DFT results

the hafnium oxide–largely disordered LaOs interface, interfacial oxygen 7 nm⁻² was studied in DFT (r2SCAN) (remark: a learned potential made the glass), where its workfunction of the detached gate metal equals 2.995 eV.
Zr(0001) on CaF2(110) (fluorite structure) was studied in r²SCAN+rVV10, where its interface distance d$_{int}$ equals 2.44 angstrom.
β-In0.5Al0.5GaO3/β-Ga2O3, strained to β-In0.5Al0.5GaO3 (001) was studied in a dielectric-dependent hybrid with spin–orbit coupling (remark: this method failed a lab check: barrier for holes), where its VBO (β-In0.5Al0.5GaO3 − β-Ga2O3) equals 0.122 eV.
Within HSE06 with spin–orbit coupling, Ga$_{0.75}$Al$_{0.25}$N/In$_{0.125}$Al$_{0.625}$Ga$_{0.25}$N, strained to AlN (0001) is found to have a CBO (In0.125Al0.625Ga0.25N − Ga0.75Al0.25N) of -0.027 eV, a calculated band gap of Ga0.75Al0.25N of 3.856 eV and a calculated band gap of In$_{0.125}$Al$_{0.625}$Ga$_{0.25}$N of 3.866 eV.
the germanium monosulfide (100) [Pnma]/beryllium oxide (10-10) [P6$_3$mc] interface was studied in r²SCAN+rVV10, where its work of separation equals 0.46 J m⁻², its smallest cross-interface atomic separation equals 2.80 angstrom and its dipole-induced potential shift at the interface equals 0.53 eV.
the Ta$_{0.7}$La$_{0.3}$O$_{2.2}$/silicon heterojunction was studied in r²SCAN with hybrid band edges (remark: a learned potential made the glass; this method failed its lab check), where its electron barrier height equals 1.261 eV and its hole barrier height equals 3.346 eV.
Within r²SCAN with HSE06 band edges, Ru2Si on CdZnTe2(110) (remark: this method failed a lab check: a barrier's change between two contacts on one III–V crystal; this method failed a lab check: a barrier's change between two nitrides or other such compounds on Si or Ge) is found to have a Schottky barrier height for electrons of 0.59 eV and a Schottky barrier height for holes of 0.89 eV.
Within r²SCAN+rVV10, the thallium(0001)–carbon(0001) (graphite structure) interface is found to have an interface distance d$_{int}$ of 3.43 angstrom.
Fm-3m LaN(100) on I41/a AgTcO4(001) was studied in r²SCAN+rVV10, where its work of separation equals 1.42 J m⁻², its smallest cross-interface atomic separation equals 2.45 angstrom and its dipole-induced potential shift at the interface equals -2.58 eV.
the titanium nitride (100) [Fm-3m]/barium magnesium fluoride (010) [Cmc2$_1$] interface was studied in r²SCAN+rVV10 (remark: this method failed a lab check: work of separation), where its work of separation equals 0.71 J m⁻².
a VAu$_2$/F-terminated diamond(100) Schottky contact was studied in DFT (r2SCAN), where its interfacial energy σ equals -3.22 J m⁻².
Within r²SCAN with HSE06 band edges, a Hf$_5$Si$_3$/silicon(111) Schottky contact, with interfacial Ga (remark: this method failed its lab check) is found to have a Schottky barrier height for electrons of 0.50 eV and a Schottky barrier height for holes of 0.62 eV.
Within DFT (r2SCAN), Ti3Sb on Si(111) is found to have an interfacial energy σ of -0.13 J m⁻².
Within r²SCAN+rVV10, I4/mcm Zr2Ni(110) on Fm-3m K2Pt(111) is found to have a smallest cross-interface atomic separation of 2.59 angstrom and a dipole-induced potential shift at the interface of 2.31 eV.
Within r²SCAN+rVV10, the Gd$_2$BiO$_2$(001) [I4/mmm]/zirconium molybdate (001) [C2/c] interface (remark: this method failed a lab check: work of separation) is found to have a work of separation of 2.90 J m⁻².
a PtTeSe/SiH van der Waals heterostructure was studied in r²SCAN+rVV10 with HSE06 band edges, where its CBO (PtTeSe − SiH) equals -1.870 eV.